Calculated properties

1. NbBSe (space group R-3m): r²SCAN+rVV10 compression modulus 77 GPa